DFT results

When (100)-oriented NiO with a clean surface (in-plane supercell area: 1.38 nm2) is calculated with r2SCAN+rVV10, the highest occupied level of the slab (relative to vacuum) is -4.80 eV and the lowest unoccupied level of the slab (relative to vacuum) is -2.91 eV. We ran r²SCAN on wurtzite AlN with Lu on 50% of the cation sites (stress-free, one quasi-random Al24Lu24N48 cell) (remark: the same calculation in HSE06 missed its lab check) and found that its calculated band gap (counting any defect levels) is 3.2 eV. We ran DFT-LDA on AlN (wurtzite), Si content 6.25% of cation sites, compensating cation vacancies 2.08% of cation sites (film orientation (0001), +3% biaxial strain, Al44Si3N48 simulation cell, one quasi-random structure) (remark: the same calculation in r2SCAN+rVV10 missed its lab check) and found that its electromechanical coupling kt² is 18.2 %. We ran r2SCAN with semicore states on an O atom (bonded to 1 In, 1 Ga and 2 Zn at 1.86 to 2.35 Å) (the higher in coupling of 2 such) in amorphous indium gallium zinc oxide with an atomic ratio of In:Ga:Zn = 5:1:3 (quenched sample no. 1, free of defects) (remark: such values missed their lab check; a learned potential made the glass) and found that its quadrupole coupling C_Q of ¹⁷O is 1.93 MHz. We ran harmonic transition-state theory on r2SCAN+rVV10//rev-vdW-DF2 on *BBB → *B2 + *B over Rh(211) (remark: the same calculation in rev-vdW-DF2 missed its lab check on barriers; the saddle has no imaginary mode on a rigid slab; the slab's lower magnetic state isn't used) and found that its log10 of the backward rate constant in s⁻¹ (300 °C, per site at unit coverages) is 7.4. When the isolated neutral Mg–Hg diatomic system (lowest-lying state found, classical elastic scattering, repulsive part of the interaction, vs. relative kinetic energy) is calculated with scalar-relativistic MP2 (remark: not checked against measurements), the momentum-transfer cross section (at 100 eV) is 4.09 Å² and the momentum-transfer cross section (at 300 eV) is 2.46 Å². When the dissociation of adsorbed Al(CH3CH(CH3)O)Cl into adsorbed Al(CH3CH(CH3)O) and adsorbed Cl on the Al-terminated Al3Ti(110) surface is calculated with harmonic transition-state theory on optB88-vdW//rev-vdW-DF2 (remark: the same calculation in rev-vdW-DF2 missed its lab check on barriers), the log10 of the forward rate constant in s⁻¹ (200 °C) is 3.2, the log10 of the forward rate constant in s⁻¹ (300 °C) is 4.8, the log10 of the forward rate constant in s⁻¹ (400 °C) is 6.0 and the log10 of the backward rate constant in s⁻¹ (300 °C, per site at unit coverages) is 12.0. When the gas-phase dissociation AlMe2(StBu)⁺ → AlMe(StBu) + CH3⁺ is calculated with ωB97M-V//ωB97X-D3(BJ) (remark: not checked against measurements), the dissociation energy at 0 K is 5.08 eV. When antipolar orthorhombic (Pbca) HfO2 with Ni on 3.12% of the cation sites and compensating vacancies on 1.56% of the O sites (stress-free, one quasi-random Hf31NiO63 cell) is calculated with GGA-PBEsol (remark: not checked against measurements), the shortest edge of the pseudocubic cell is 4.987 Å, the middle edge of the pseudocubic cell is 5.058 Å and the longest edge of the pseudocubic cell is 5.213 Å. We ran r2SCAN+rVV10 on the short-circuited Pt/BaTiO3/Pt heterostructure (tetragonal P4mm film, all layers (001)-oriented) (17 cation planes thick, ending in TiO2, at -1% biaxial strain, fcc Pt strained to fit the film, abrupt single-domain model, planes counted from the interface that the polarization points away from) (remark: not checked against measurements) and found that its mean cation Bader charge in cation plane 13 is 2.29 e, its mean cation Bader charge in cation plane 14 is 1.56 e, its mean cation Bader charge in cation plane 15 is 2.28 e, its mean cation Bader charge in cation plane 16 is 1.56 e and its mean cation Bader charge in cation plane 17 is 2.12 e. When one Mo atom on free-standing pristine monolayer GaSe is calculated with r2SCAN+rVV10 (remark: this method missed its lab check; the top is a crossing of two electronic states), the energy relative to the free atom (at the transition state for passing through) is -0.22 eV and the energy relative to bulk Mo (at the transition state for passing through) is 5.77 eV. We ran ωB97X-D3(BJ) on gaseous GeMe3(NSi2H6)⁺ (doublet, cation of: (disilylamino)trimethylgermane) and found that its Hirshfeld charge on the Ge atom is 0.50 e, its least positive Hirshfeld charge on one methyl ligand is 0.01 e, its most positive Hirshfeld charge on one methyl ligand is 0.02 e, its Hirshfeld charge on the disilylamido ligand is 0.47 e, its Hirshfeld spin population on the Ge atom is 0.03 and its lowest Hirshfeld spin population on one methyl ligand is 0.00. We ran r2SCAN+rVV10//rev-vdW-DF2 on *CHOH → *COH + *H over Cu(111) (remark: not checked against measurements) and found that its reaction energy (each species adsorbed separately) is -0.03 eV. When the reaction Ta-O + H2O → Ta-OH + H-O of one molecule with one Ta-O bond in amorphous phase of Ta2O5 (one bond selected for low ETS, r = 2.06 Å, CN(attacked Ta) = 5 O, CN(leaving O) = 2 Ta, θ(Ta–O–Ta) = 139°) is calculated with r2SCAN on r2SCAN+rVV10 geometries (remark: barely checked against measurements; a learned potential made the glass; other bonds change too; probably about 0.2 eV too low, to judge by coupled cluster on molecules; the search is unsure in glasses with a metal; includes the molecule's move from another atom, where it may react more easily; the attacked bond doesn't fully break), the activation barrier (from the molecule's lowest state beside the bond) is 0.37 eV. We ran HSE06 on r2SCAN+rVV10 geometries on GaN (wurtzite), Sc content 8.33% of cation sites (ε = +2% (biaxial), (0001) film, Ga44Sc4N48 SQS supercell, collective wurtzite-to-wurtzite inversion via the layered-hexagonal geometry) (remark: not checked against measurements) and found that its switching barrier is 421.5 meV per formula unit. When LiMgPdSn in F-43m is calculated with RPBE + Boltzmann transport with electron-phonon scattering (remark: the same calculation in r2SCAN missed its lab check), the phonon-limited resistivity at 295 K is 9.74 μΩ cm and the electron mean free path at 295 K, as ρλ over the phonon-limited resistivity is 12.7 nm.